First-principles data

compound; symmetry; system; method; remark; result
monolayer SnO on PdBi2; -; -; r²SCAN+rVV10; -; "unrelaxed separation energy per unit area 0.258 J/m2; height of the monolayer above the substrate surface 3.74 angstrom; WF of the contact 3.80 eV; VL shift on addition of the two-dimensional layer -0.115 eV"
BaTa on a-Al2O3; -; -; r²SCAN with HSE06 band edges; "a learned potential made the glass; doubtful"; Schottky barrier height for holes 5.11 eV
P63/mmc AlTi4N3(0001) on Pm-3m HoHg(111); -; -; r²SCAN+rVV10; -; "work of separation (WoS) 3.07 J/m2; shortest interatomic distance across the interface 2.86 angstrom; ΔΦ (AlTi4N3 relative to HoHg) 0.955 eV"
P4/nmm thorium oxytelluride (001)/F-43m boron nitride (100) heterojunction; -; -; r²SCAN+rVV10 with HSE06 band edges; -; "VBM of ThOTe relative to BN 0.784 eV; CBM of ThOTe relative to BN -4.47 eV"
Immm Na2PtO2(001) on P31c Si3N4(10-10); -; -; r²SCAN+rVV10 with HSE06 band edges; -; "VBM of Na2PtO2 relative to Si3N4 -0.632 eV; CBM of Na2PtO2 relative to Si3N4 -3.59 eV"
Fm-3m iridium(111)/Pnma BiCuS2(001); -; -; r²SCAN+rVV10; this method failed a lab check: work of separation; work of separation (WoS) 1.92 J/m2
Pnma tin monosulfide (100)/Fm-3m magnesium oxide (100) heterojunction; -; -; r²SCAN+rVV10 with HSE06 band edges; -; "VBM of SnS relative to MgO 1.79 eV; CBM of SnS relative to MgO -3.67 eV"
NiAl(110) on CaZrO3(001) (orthorhombic perovskite structure); -; -; r²SCAN+rVV10 with HSE06 band edges; -; Schottky barrier height for electrons 1.67 eV
SrMgAg2; P63/mmc, #194; -; r2SCAN; -; "energy released on reaction with solid magnesium 0.16 eV per Mg atom; first-stage gravimetric Mg uptake capacity 22.3 %"
Pnma platinum silicide (101)/Fm-3m yttrium dihydride (110); -; -; r²SCAN+rVV10; -; "work of separation (WoS) 2.17 J/m2; shortest interatomic distance across the interface 1.69 angstrom; ΔΦ (PtSi relative to YH2) 3.37 eV"
Fm-3m titanium nitride (100)/Fm-3m thallium hexachloroplatinate (100) stack; -; -; r²SCAN+rVV10 with HSE06 band edges; this method failed a lab check: a barrier's change between two metals on one substrate; "Schottky barrier height for electrons 0.477 eV; Schottky barrier height for holes 2.08 eV"
P4/nmm thorium oxyselenide (001)/Immm Li2PdO2(001) heterojunction; -; -; r²SCAN+rVV10 with HSE06 band edges; -; "VBM of ThOSe relative to Li2PdO2 -0.545 eV; CBM of ThOSe relative to Li2PdO2 -2.48 eV"
La5Si3; P63/mcm, #193; (10-12) facet; r2SCAN; -; work function φ 2.9 eV
P4/mmm TiAlN2(001) [rock salt (100)]/Fm-3m gold(111), coincidence cell 4; -; -; r²SCAN+rVV10; -; "work of separation (WoS) 2.29 J/m2; shortest interatomic distance across the interface 2.72 angstrom; ΔΦ (TiAlN2 relative to Au) -3.57 eV"
P6/mmm aluminum diboride (10-12)/P-4m2 AlInP2(100) [zincblende (110)]; -; -; r²SCAN+rVV10; -; "shortest interatomic distance across the interface 2.00 angstrom; interface dipole potential 0.361 eV"
Ta3Zn on a-Al2O3; -; -; r²SCAN with HSE06 band edges; "a learned potential made the glass; doubtful"; Schottky barrier height for holes 4.45 eV